DFT-r2SCAN predicts that interstitial Na at the 90° Shockley partial in Ge (Fd-3m) (Burgers vector 1/6⟨112⟩, line along ⟨110⟩, glide plane (111), core structure: glide set, with the double-period reconstruction, one defect per 16.1 Å of line) has a d_min(Na–X) in bulk, X = any neighboring atom, charge state +1 of 2.61 Å and a q_Löwdin(Na), bulk, defect charge +1 of 0.76 e.
r2SCAN+rVV10 predicts that a gain peak (mostly the symmetric C-H stretch of CH3 bonded to N) in the infrared difference spectrum (after less before, reacting groups only, field normal to the surface, 20 cm-1 line width) of the step Hf(NMe2)4 → Hf(NMe2)3* + NMe2* on uncovered AlN(10-10) (0.9 nm² supercell) (remark: the product may have lower forms) has a harmonic frequency ω of 2916 cm^-1.
ωB97M-V/SMD//B3LYP-D4 predicts that the cleavage of the Si–N bond of the silicon nitride cluster model Si(NH2)3-NH2 by H3PO4 in aqueous solution (6 additional explicit H₂O, etchant at 1 mol L⁻¹, associative reaction path) (remark: this method missed its lab check) has a Gibbs free energy of association of the separated reactants into the reactant complex at 25 °C of -19.3 kJ/mol, a ΔG_TS1 referenced to the separate reactants (Si–O bond making and H transfer, T = 25 °C) of 1.4 kJ/mol, a G(adduct intermediate) − G(separated reactants) at 25 °C of -83.2 kJ/mol, a ΔG_TS2 relative to the free reactants (Si-N breaking, T = 25 °C) of -42.5 kJ/mol and a Gibbs free energy of the product complex relative to the separated reactants at 25 °C of -108.9 kJ/mol.
DFT-r2SCAN gives elemental ruthenium (Fm-3m, No. 225) (under uniaxial tension along [110], all other stress components relaxed) a lowest normal-mode frequency of a small supercell at tensile strain ε = 2.5% (centre-of-mass translations omitted, negative for an unstable mode) of 2.06 THz.
DFT-r2SCAN gives B on Si's site next to Ti on Hf's site in HfSiO4 (I41/amd) (charge -1, atom: O with 1 B at 1.52 Å, 1 Ti at 2.00 Å and 1 Hf at 2.15 Å, 1.5 Å from the defect) a ground-state Bader charge of O of -1.33 e and a defect-induced change in the Bader charge on oxygen of 0.15 e.
DFT-HSE06 gives the Ga_{Ti} defect in rutile (titanium(IV) oxide) (spin magnetic moments of 2 and 1 μB in charge states +1 and 0, respectively) (remark: depends on the cell's size; such values missed their lab check) an effective harmonic phonon energy of the q = +1 potential energy curve in the +1/0 configuration coordinate diagram of 28 meV, a Franck–Condon relaxation energy in charge state 0 after a vertical transition from charge state +1 of 1.38 eV, a Huang–Rhys factor on the q = 0 potential energy surface, starting from the q = +1 structure of 38, an effective harmonic phonon energy of the q = 0 potential energy curve in the +1/0 configuration coordinate diagram of 32 meV and a PL FWHM (0 K, electron capture, initial charge +1) of 0.51 eV.
binary-encounter-Bethe (BEB) theory on G0W0 levels//ωB97X-D3(BJ) gives gaseous Si(OMe)3(OtBu) (name: (tert-butoxy)trimethoxysilane) (remark: this method missed its lab check) a total electron-impact ionization cross section at the peak of 30.2 Å².
DFT-r2SCAN predicts that a Ga atom (bonded to 4 O; 3.00 Å from the defect) at an O vacancy (charge 0; the missing O was bonded to 1 In and 2 Ga; nearest metals In at 1.8 Å, Ga at 1.8 Å, Ga at 2.7 Å, Ga at 3.0 Å and In at 3.6 Å) in a-InGaO (In:Ga = 2:1) (remark: not checked against measurements; a learned potential made the glass; the structure isn't a minimum in HSE06; it may ionize in a larger cell; with the core hole its sign may differ) has an initial-state contribution to the Ga 1s binding energy shift from the average over Ga atoms in the defect-free film of -0.04 eV and a change in the atom's initial-state Ga 1s binding energy on introducing the defect of -0.13 eV.
r2SCAN+rVV10//rev-vdW-DF2 predicts that an adlayer of cod on Al/Cu-terminated θ-CuAl2(101) (1.41 nm² cell, cod: 1,5-cyclooctadiene) (remark: not checked against measurements; the surface itself rearranges; a forced packing, past saturation) has an average E_ads at 5.0 adsorbates/nm², negative for exothermic adsorption of 1.56 eV.
rev-vdW-DF2 predicts that MoH2(EtCp)2 adsorbed on Mo(110) precovered with 9.1 NH per nm² (1.75 nm² surface supercell) (remark: the layer rearranges into a higher form than its reference, and a lower one may exist; an adsorbate's ring lies on the surface, and has nearly left its metal; the layer has a lower arrangement that the search missed) has a Bader charge on the adsorbate (net) of -1.35 e, a ΔΦ_ads of -0.18 eV and a top harmonic vibrational frequency of the adsorbed species of 3130 cm^-1.
DFT-r2SCAN gives a self-supporting film (orientation (10-10), thickness 1.84 nm) of Al3Cu2 (P-3m1, No. 164) (16 atomic layers, Al-terminated on both sides, T = 300 K, transport along [1-210]) (remark: not checked against measurements) a Sharvin conductance per unit width of 14.4 G₀/nm, a ballistic conductance per unit cross-sectional area of 0.605 ×10¹⁵ S/m², a conductance per unit cross section relative to bulk in the ballistic limit of 1.11 and a conductivity ratio σ/σ_bulk assuming equal, constant relaxation times of 0.827.
DFT-HSE06 predicts that the Na_{Cu}-Zn_{Cu} associate in cuprite (red copper oxide) (most stable configuration of each charge state) (remark: the supercell may bias an open shell's anisotropy; not checked against measurements) has a thermodynamic transition level ε(0/-1) relative to the valence band maximum at a hydrostatic volumetric strain of +1.5% of 1.841 eV, an Ev-referenced 0/-1 charge-state transition energy at -2% biaxial strain in the (001) plane, most favourable orientation of 1.769 eV, an Ev-referenced 0/-1 charge-state transition energy at +2% biaxial strain in the (001) plane, most favourable orientation of 1.731 eV, a defect level E(0/-1) − Ev in the most stable orientation, uniaxially stressed along [110] to -1% strain of 1.807 eV and a defect level E(0/-1) − Ev in the most stable orientation, uniaxially stressed along [110] to +1% strain of 1.811 eV.
r2SCAN-D4/SMD//B3LYP-D4 gives the cleavage of the Si-N bond in Si(NH2)3-NH2 (a Si3N4 model cluster) by aqueous F⁻ (etchant 1 mol dm⁻³, 1 additional explicit solvent water, associative mechanism) (remark: this method missed its lab check; with so few waters the barrier may be far off; ωB97M-V's Si-N barriers are far below those from measured etch rates) an activation free energy at 25 °C (largest rise from the reactants or any earlier minimum) of 54.2 kJ/mol and a log10(k_Eyring/s⁻¹) per bond at 25 °C with 1 mol/L etchant of 3.3.
r2SCAN+rVV10 predicts that the reaction Y* + 3 F* + 2 HNMe2(g) → Y vacancy + YF(NMe2)2(g) + 2 HF(g) at a top Y atom (originally bonded to 3 O and 3 F) on fluorinated bixbyite Y2O3(111) with 3.1 F/nm² (surface unit cell of 1.94 nm²) (remark: this method missed its lab check on which materials etch) has an overall energy of reaction per atom etched of 11.60 eV.
PBEsol ΔSCF on r2SCAN+rVV10 geometries gives a surface Zn atom (bonded to 3 O, and to O of the adsorbate; 1.2 Å below the adsorbate-free surface's top heavy atom; one of 2 alike) beside intact adsorbed HCOOH on hydroxylated wurtzite ZnO(0001), with 5.6 bridging OH per nm² (coverage 0.92 per nm²) (remark: the slab has an unscreened polarization field; the slab's own field lowers the top's lines by roughly 0.2 eV against the substrate's; its calibration, in a metal, may not carry over; at best metastable, as a reacted form is lower; a bond of the surface opens) a Zn 2p3/2 core ionization energy (relative to the vacuum level of the surface with no adsorbate, calibrated using one experimental peak) of 1024.29 eV.
DFT-r2SCAN gives an In atom (with a share of the trapped electrons; neighbours O at 2.17, 2.18, 2.20 and 2.26 Å; H at 2.12 Å; nearest metal In at 2.69 Å; 1.79 Å from the defect) at an O vacancy holding one H (charge -1; as H on metal; the missing O was bonded to 4 In; nearest metals In at 1.8 Å, In at 2.1 Å, In at 2.5 Å, In at 2.5 Å and Ga at 3.4 Å) in a-InGaZnO (In:Ga:Zn = 4:1:1) (remark: a learned potential made the glass; it may ionize in a larger cell; metals trap two of the electrons, and in HSE06 such forms are almost never as stable as charge +1) a Δns in the atomic sphere relative to the same atom without the defect of 0.09.
harmonic transition-state theory on r2SCAN+rVV10//rev-vdW-DF2 predicts that the reaction Si2Cl6* → 2 SiCl3* on Si-terminated PtSi(011) (axes b < a < c) precovered with 3.8 PF3 per nm² (1.58 nm² surface supercell) (remark: the same calculation in rev-vdW-DF2 missed its lab check on clean surfaces' barriers; the layer has a lower arrangement that the search missed; the surface itself rearranges; only an estimate, as no saddle converged; may be too fast, as any rise to the separated fragments isn't counted) has a log10(kf/s⁻¹) at 200 °C of 1.2, a log10(kf/s⁻¹) at 300 °C of 3.0, a log10(kf/s⁻¹) at 400 °C of 4.2 and a decadic logarithm of the reactive sticking coefficient at 300 °C in the absence of blocking by the layer of -9.5.
DFT-r2SCAN predicts that a free-standing 0.92 nm diameter [100] nanowire of Ru2Al3 (I4/mmm) (15 atoms per repeat, as Al9Ru6) (remark: this method missed its lab check on elements' work functions) has a work function Φ of 4.24 eV.
PBEsol on HSE06 geometries gives the Sn_{Hf}-Li_{i} associate in baddeleyite-type hafnium(IV) oxide (charge 0, spin 1/2, about C1 symmetry, nucleus: O with 2 Hf at 2.03 to 2.13 Å, 1 Sn at 2.14 Å and 1 Li at 2.22 Å, 2.14 Å from the atom with the most spin) (remark: this charge is never the stable one; the sign means little, as η is near 1) a nuclear quadrupole coupling constant of ¹⁷O of 1.74 MHz.
ωB97X-D3(BJ) gives the reaction GaF3(g) + SiHCl3(g) → Ga(SiCl3)F2(g) + HF(g) an interatomic distance R(Ga-Si) of the newly created bond in the first product of 2.37 Å, a Mayer bond order (MBO) of the newly formed Ga–Si bond in the first product of 0.89, a Hirshfeld stockholder charge on the first product's gallium atom of 0.57 e, a distance between the newly bonded H and F atoms in the second product of 0.93 Å and a Mayer bond order of the new H-F bond in the second product of 0.97.
DFT-r2SCAN gives an O atom (bonded to 2 Ga and 1 Zn; 3.88 Å from the defect) at interstitial H (charge -1; as a hydroxyl; nearest metals Zn at 2.4 Å, Zn at 2.5 Å, Zn at 2.5 Å, Ga at 2.5 Å and Zn at 2.9 Å) in a-InGaZnO (In:Ga:Zn = 1:1:2) (remark: such values missed their lab check; a learned potential made the glass; it may ionize in a larger cell; metals trap two of the electrons, and in HSE06 such forms are almost never as stable as charge +1) a ¹⁷O QCC (C_Q) of 5.36 MHz and an EFG tensor asymmetry of 0.19.
transition-state theory on rev-vdW-DF2//r2SCAN+rVV10 predicts that the reaction I* + H* → HI(g) (recombinative desorption) at the two atoms of one dimer (Ge-I and Sn-H) on Cl/Ge(001)-(2×1), Cl-covered everywhere but the reaction site (surface cell area 2.56 nm²) (remark: r2SCAN+rVV10 missed its lab check on barriers; the products lie above the transition state) has a log₁₀ of the first-order rate constant for barrier crossing at 300 °C, in s⁻¹ of 5.7, a log₁₀ of the first-order rate constant for barrier crossing at 400 °C, in s⁻¹ of 6.8 and a log₁₀ of the first-order rate constant for barrier crossing at 500 °C, in s⁻¹ of 7.6.
a mean-field microkinetic model on optB88-vdW//rev-vdW-DF2 (worse than guessing on published processes) gives thermal ALD of iridium films on Ir(111) from IrH(PF3)4, with N2H4 as the second reactant (doses: 10 Pa for 2 s then 100 Pa for 10 s, with 5 s purges) (remark: this model missed its lab check; no growth of Ir; that may be false, as this functional puts deposition too far uphill; not yet steady) a net Ir deposition per ALD cycle at 200 °C of 0.086 atoms/nm².
optB88-vdW//rev-vdW-DF2 gives the splitting of SiH3CH3* into CH3* and SiH3* on the silicon-terminated (10-12) face of NbSi2 already carrying 6.5 adsorbed bromine atoms per square nanometer (1.53 nm² surface supercell) (remark: the same calculation in rev-vdW-DF2 missed its lab check on clean surfaces' barriers; the surface itself rearranges; an adsorbed state may be short-lived; the layer rearranges into a higher form than its reference, and a lower one may exist) an Ea from the adsorbed reactant of 1.91 eV.